Within PBEsol, a platinum substitutional on aluminum in CsCl-type ruthenium monoaluminide (remark: not checked against measurements) is found to have a defect relaxation volume of 3.2 Å^3, a formation energy sensitivity to equibiaxial tensile strain in the (001) plane, ∂E_form/∂ε of -46 meV/% and a ∂E_form/∂ε for [100] uniaxial loading with free lateral relaxation, tensile strain positive of -16 meV/%.
The ligand transfer F* + BCl3 → Cl* + BFCl2, which hands Cl to a top Sn atom (originally bonded to 6 F) on SnF4 (001) surface (1.65 nm² cell) was studied in transition-state theory on HSE06-D3(BJ)//r2SCAN+rVV10 (remark: r2SCAN+rVV10 missed its lab check on barriers), where its log10 of the rate per vacant site in s⁻¹ for barrier crossing from the gas phase, 1 Torr and 150 °C equals -4.1, its log10 of the rate per vacant site in s⁻¹ for barrier crossing from the gas phase, 1 Torr and 250 °C equals -3.2, its log10 of the rate per vacant site in s⁻¹ for barrier crossing from the gas phase, 1 Torr and 350 °C equals -2.5, its log10 k_ads→TS (s⁻¹) at 150 °C, adsorbed state as reactant equals 4.3, its log10 k_ads→TS (s⁻¹) at 250 °C, adsorbed state as reactant equals 5.6 and its log10 k_ads→TS (s⁻¹) at 350 °C, adsorbed state as reactant equals 6.5.
An arsenic substitutional on aluminum in AlN (aluminium nitride) (charge -3, spin 1/2, about C1 symmetry, nucleus: N with 4 Al at 1.81 to 2.04 Å, 2.42 Å from the atom with the most spin) was studied in HSE06 (remark: this charge is never the stable one), where its ¹⁴N HFC principal value A_ii (lowest in magnitude) equals 3.21 MHz, its ¹⁴N principal hyperfine coupling constant (middle by magnitude) equals 3.62 MHz, its largest-magnitude principal value of the ¹⁴N hyperfine tensor equals 9.90 MHz and its core contribution to A_iso(¹⁴N) equals -1.67 MHz.
The reaction N-H* + Hf(NMe2)4 → N-Hf(NMe2)3* + HNMe2 (Hf(NMe2)4 = tetrakis(dimethylamido)hafnium) at a full inhibitor layer of butyltrihydroxysilane (bound by Si(nBu)(OH)3 + NH2* → SiC4H11O3* + NH3; 3.4 per nm²) on amorphous Si3N4 with 4.3 NH2 and 4.3 NH per nm² (1.16 nm² cell, gas at 10 Pa) was studied in transition-state theory on r2SCAN+rVV10 (remark: not checked against measurements; from a constrained structure, not a true saddle; its edge-sharing tetrahedra may be unusually reactive; one patch of a glass that a learned potential made; the slab has a lower form; with estimated vibrations), where its log10 of the pre-exponential factor for the reaction from the adsorbed state in s⁻¹ at 250 °C equals 8.6 and its log10[k(250 °C)/s⁻¹] for the adsorbed precursor state reacting equals -55.9.
The band of the antisymmetric N-C stretch of CH3 bonded to N (mixed with the skeletal bend at Al bonded to N and three O; one mode per cell) at the reacting site after the step SiMe3(NMe2) → SiMe3* + NMe2* on bare α-Al2O3(0001) (1.4 nm² cell) was studied in r2SCAN+rVV10 (remark: not checked against measurements; the product may have lower forms), where its infrared band strength per cell for out-of-plane polarisation equals 0.0 km/mol.
The reaction O-H* + Hf(OiPr)4 → O-Hf(OiPr)3* + iPrOH (Hf(OiPr)4 = tetraisopropoxohafnium) on amorphous SiO2 with 4.1 OH per nm² (1.45 nm² cell, gas at 10 Pa) was studied in transition-state theory on optB88-vdW//r2SCAN+rVV10 (remark: r2SCAN+rVV10 missed its lab check on sticking probabilities; a lower path may exist; one patch of a glass that a learned potential made; the slab has a lower form), where its log10 of the net rate per site in s⁻¹ at 150 °C, ignoring competing reactions equals 4.1, its log10 of the net rate per site in s⁻¹ at 250 °C, ignoring competing reactions equals 4.1, its log10 of the net rate per site in s⁻¹ at 350 °C, ignoring competing reactions equals 4.0 and its log10 of the net rate per site in s⁻¹ at 450 °C, ignoring competing reactions equals 4.0.
Substitutional P on the N site at a pure-screw threading dislocation (b = c) in GaN (gallium mononitride) [P63mc, hexagonal] (Burgers vector [0001], line along [0001], lowest core structure found, one defect per 10.4 Å of line) was studied in HSE06 on r2SCAN geometries (remark: not checked against measurements), where its lowest-formation-energy charge state in the dislocation core, E_F at midgap equals 2 e, its ground-state charge of the defect in bulk material away from the dislocation, E_F at the middle of the band gap equals 0.00 e, its core-site defect level (+2/0) above bulk E_v equals 1.81 eV and its (+1/0) transition level above the bulk valence band maximum for the defect in bulk material equals 0.04 eV.
Within HSE06//r2SCAN+rVV10, the reaction HF(g) → HF(surface, split or whole) on HF-adsorbed rutile TiO2(110) (surface density 3.5 HF nm⁻², no preadsorbed species) (1.15 nm² cell) (remark: not checked against measurements; a rebuilt layer, which a real surface needn't reach; sensitive to the slab's thickness) is found to have a ΔE_r averaged over coverage from 0 to this value of -1.33 eV and a mean reaction energy between 2.6 nm⁻² and this coverage of -1.22 eV.
Within RPBE, Cl2 adsorbate on the clean (111) surface of iridium (coverage 0.98 per nm², reacted: split into 2 × Cl (on Ir), 1 Cl-Cl bond opened) is found to have a shortest adsorbate–surface Cl–Ir distance of 2.52 Å.
the gas-phase DI process e⁻ + Hf(SH)2 → 2e⁻ + Hf(SH)⁺ + SH was studied in CCSD(T)//ωB97X-D3(BJ) (remark: not checked against measurements), where its E_th (thermochemical, 0 K) equals 10.86 eV.
Within PBE0-D3(BJ)//ωB97X-D3(BJ), the gas-phase dissociative ionization e⁻ + SnMe(CF3) → SnMe⁺ + CF3 + 2 e⁻ (remark: not checked against measurements) is found to have an E_th (thermochemical, 0 K) of 9.11 eV.
An interstitial lithium atom in zinc blende GeSi (ordered model, charge +1, no free-carrier scattering, 1e20 defects/cm³) was studied in HSE06 (partly with r2SCAN force constants) + T-matrix and Boltzmann transport (remark: the same calculation in r2SCAN missed its lab check on dopants that give free carriers; the real, disordered material conducts heat much less well), where its mean phonon relaxation rate due to defect scattering at 0.5 THz equals 0.00068 ns⁻¹, its mean phonon relaxation rate due to defect scattering at 1 THz equals 0.012 ns⁻¹, its mean phonon relaxation rate due to defect scattering at 1.5 THz equals 0.076 ns⁻¹, its mean phonon relaxation rate due to defect scattering at 2 THz equals 0.35 ns⁻¹, its mean phonon relaxation rate due to defect scattering at 3 THz equals 9.9 ns⁻¹ and its mean phonon relaxation rate due to defect scattering at 4 THz equals 23 ns⁻¹.
Within r2SCAN-D4//ωB97X-D3(BJ), gaseous Cu(OMe)2⁺ (triplet, cation of: dimethoxocopper) (remark: the singlet is spin-contaminated, so the true gap is probably about twice this; a ground state's spin is unsure) is found to have a triplet-to-singlet electronic energy change of 0.09 eV.
Within r2SCAN, an additional scandium atom in the amorphous Al2O3 matrix (charge +3, mean over cells' lowest sites) (remark: a learned potential made the glass) is found to have a Sc Bader charge of 2.12 e and a total magnetization of 0 Bohr magnetons.
Within LDA, wurtzite GaN with Zn on 8.33% of the cation sites and Si on 8.33% of the cation sites ((0001) film at -2% biaxial strain, one quasi-random Ga40Zn4Si4N48 cell, single domain) (remark: not checked against measurements) is found to have a piezoelectric stress constant e33 of 0.57 C/m2, a piezoelectric stress constant e31 of -0.68 C/m2, a piezoelectric stress constant e15 of -0.42 C/m2 and an effective thin-film piezoelectric coefficient e31,f of -0.83 C/m2.
Within r2SCAN, Ba-doped tetragonal (P42/nmc) ZrO2 with Ba on 3.12% of cation sites and compensating vacancies on 1.56% of O sites (clamped to the polar phase's (001) plane at +1% biaxial strain, in its own lowest orientation, one quasi-random Zr31BaO63 cell) (remark: not checked against measurements; the tetragonal cell is distorted, and is tetragonal only on average) is found to have an average high-frequency dielectric constant ε_∞ of 4.92.
Within transition-state theory on RPBE//r2SCAN+rVV10, the etch step *Hf + *OH + HF(g) + H2O(g) → *Hf-F + H2O(g) + H2O(g) (HF turning OH into H2O, with H2O as the proton's relay) on amorphous HfO2 surface with an OH density of 6.7 nm⁻² (1.19 nm² cell) (remark: not checked against measurements; one patch of a glass that a learned potential made; the barrier may be largely the molecule's release from another site; the products lie above the transition state) is found to have a log10 k_ads→TS (s⁻¹) at 25 °C, adsorbed state as reactant of 6.7, a log10 k_ads→TS (s⁻¹) at 250 °C, adsorbed state as reactant of 9.2 and a log10 k_ads→TS (s⁻¹) at 600 °C, adsorbed state as reactant of 10.5.
A freestanding (110) thin film (t = 1.12 nm) of Mo (molybdenum) [Im-3m, cubic] (5 atomic layers) was studied in r2SCAN, where its relaxed interlayer distance between layers 1 and 2 from the top equals 2.120 Å, its relaxed interlayer distance between layers 2 and 3 from the top equals 2.243 Å and its relaxed interlayer distance between layers 3 and 4 from the top equals 2.243 Å.
Within HISS, interstitial O in amorphous In-Ga-Zn-O with an In:Ga:Zn atomic ratio of 1:1:4 (at a site where it rests at charge 0 as a peroxide ion, with O bonded to Zn at 2.09 Å, Zn at 2.48 Å, In at 2.58 Å, and O bonded to Zn at 2.07 Å, In at 2.20 Å, In at 2.23 Å) (remark: a learned potential made the glass; not checked against measurements, and a related check on crystals missed; a single hole may be bound too weakly; one site in one model) is found to have a (0/1−) defect level below the bottom of the conduction band of 1.29 eV, a (1−/2−) defect level below the bottom of the conduction band of 1.55 eV, a (0/1−) defect level above the top of the valence band of 1.98 eV and a (1−/2−) defect level above the top of the valence band of 1.73 eV.
An In atom (bonded to 6 O at 2.10 to 2.31 Å) in amorphous In-Ga-Zn oxide (In:Ga:Zn = 1:4:1) (defect-free, quenched sample 2) was studied in HSE06 on r2SCAN geometries (remark: such values missed their lab check, which had only other elements; a learned potential made the glass; the sign means little, as η is near 1), where its nuclear quadrupole interaction constant C_Q(¹¹⁵In) equals 199 MHz.
Within RPBE//rev-vdW-DF2, the reaction Ru(dmbd)(CO)3* → Ru(CO)3* + dmbd* on Ru(0001) precovered with 0.6 dmbd per nm² (1.59 nm² cell, dmbd: 2,3-dimethylbutadiene) (remark: the clean surface's value is doubtful; DFT didn't follow the whole path) is found to have an E_TS(covered) − E_TS(clean), both relative to the gas phase of 0.20 eV.
Within PBE0-D3(BJ)//ωB97X-D3(BJ), the gas-phase ion-pair formation e⁻ + MoO2Cl2(SMe2) → MoO2Cl(SMe2)⁺ + Cl⁻ + e⁻ (remark: not checked against measurements) is found to have an E_th (thermochemical, 0 K) of 7.05 eV.
Within r2SCAN, a Zn atom (bonded to 4 O; to 5 O without the defect; 3.64 Å from the defect) at an O vacancy (charge +2; the missing O was bonded to 1 Ga and 3 Zn; nearest metals Zn at 2.0 Å, Zn at 2.3 Å, Zn at 2.5 Å, Ga at 3.2 Å and Ga at 3.2 Å) in gallium zinc oxide (amorphous, 1 Ga per 1 Zn) (remark: such values missed their lab check; a learned potential made the glass; includes a lasting rearrangement of the glass) is found to have a QCC C_Q for Zn-67 of 21.2 MHz and an electric-field-gradient (EFG) asymmetry η of 0.34.
An interstitial nickel atom in beta-carborundum (neutral) was studied in HSE06 (partly with r2SCAN force constants) + T-matrix and Boltzmann transport (remark: the same calculation in r2SCAN missed its lab check; may not be converged in the phonon mesh), where its defect density threshold for 10% suppression of κ_ph at T = 300 K equals 2.5e+18 cm^-3 and its defect density threshold for 50% suppression of κ_ph at T = 300 K equals 7.3e+19 cm^-3.
The removal of one surface atom as InCl3(g) on initially bare bixbyite In2O3(111), after adsorbing 6.8 HCl per nm² (1.78 nm² cell) was studied in rev-vdW-DF2//r2SCAN+rVV10 (remark: not checked against measurements; a rebuilt layer, which a real surface needn't reach; an upper bound), where its removal energy at the easiest site found, with any ligands taken from the surface equals 1.72 eV.
polar orthorhombic (Pca21) Hf0.5Zr0.5O2 with Er on 18.8% of the cation sites and compensating vacancies on 4.69% of the O sites (stress-free, one quasi-random Hf13Zr13Er6O61 cell) was studied in HSE06 (remark: not checked against measurements; the polar phase is strongly distorted; a more distorted form of the stress-free polar phase is lower), where its a-axis lattice constant equals 5.246 Å, its lattice parameter b equals 5.124 Å and its c lattice parameter equals 5.132 Å.
Within ωB97M-V/SMD//B3LYP-D4, neutral Al–O bond hydrolysis in AlF2(H2O)–OAl(OH)2(H2O) (Al2O3 cluster model) in water (3 further explicit waters, in pure water, hydrolysis) (remark: this method missed its lab check; the metal has fewer neighbors than in many solids, so may react far more easily than its film; the metal may hold too few waters; ωB97M-V's barriers on metals are below measured ones; forms with a further bridge, which can be much lower, were left out) is found to have a Gibbs free energy barrier at 25 °C (largest rise from the reactants or any preceding minimum) of 49.9 kJ/mol and a common logarithm of the transition-state theory (TST) rate per bond per second in pure water at 25 °C of 4.0.
Ga on Sb's site in orthorhombic Sb2Se3 [Pnma] (on the 4c site with 5 Se neighbours at a mean 2.84 Å) was studied in HSE06, where its d_min(Ga–Se), q = 0 equals 2.38 Å, its displacement of Ga from the lattice site in charge state 0 equals 0.79 Å, its d_min(Ga–Se), q = -2 equals 2.79 Å and its displacement of Ga from the lattice site in charge state -2 equals 0.33 Å.
An O atom (bonded to 2 In and 1 Ga; to 1 In, 1 Ga and 1 Zn without the defect; 2.96 Å from the defect) at interstitial H (charge -1; as H on metal; nearest metals Ga at 1.5 Å and In at 3.3 Å) in underdense amorphous InGaZnO4 of density 4.75 g/cm³ was studied in LAK on r2SCAN geometries (remark: such values missed their lab check; a learned potential made the glass; usually not the lowest form at this charge), where its ¹⁷O quadrupole coupling constant (C_Q) equals 3.29 MHz.
a (110) SrO/BaO superlattice in the rock-salt structure (2 and 2 cation planes in turn, stress-free, space group Pmmn, pseudocubic axes a ≤ b) was studied in r2SCAN+rVV10 (remark: this method missed its lab check), where its ω_soft (E ∥ a) equals 72 cm-1, its soft-mode wavenumber along b equals 72 cm-1, its ω_soft (E ∥ c) equals 141 cm-1, its proportion of the ionic dielectric response along a arising from the soft phonon equals 0.22, its soft-mode share of the b-axis lattice permittivity equals 0.22 and its relative weight of the soft mode in the phonon part of the permittivity (E ∥ c) equals 0.86.
Within DD-PBE0 on r2SCAN geometries, an additional indium atom in the amorphous SiO2 matrix (charge +3, Fermi level at mid-gap, mean over cells' lowest sites) (remark: not checked against measurements; a learned potential made the glass) is found to have an insertion energy relative to an isolated In atom of 2.68 eV.
Within HSE06 on r2SCAN+rVV10 geometries, a 5-layer stack of WS2 in AbA CaC AcA CaC AbA stacking (sites lettered from the bottom, anions in capitals) (remark: not checked against measurements) is found to have an E_CBM at wave vector 0.53 × ΓK w.r.t. the vacuum above the top surface of -3.882 eV, a fraction of the CBM probability density in layer 1 from the bottom of 6 %, a fraction of the CBM probability density in layer 2 from the bottom of 25 %, a fraction of the CBM probability density in layer 3 from the bottom of 38 %, a fraction of the CBM probability density in layer 4 from the bottom of 25 % and a fraction of the CBM probability density in layer 5 from the bottom of 6 %.